Formula, Space group, Theory, Mean in-plane effective mass of holes mh* [m_0]
InAlSe3, "Cmc2_1, No. 36", r2SCAN+rVV10, 1.62
AlSbSe3, "Cmc2_1, No. 36", r2SCAN+rVV10, 0.72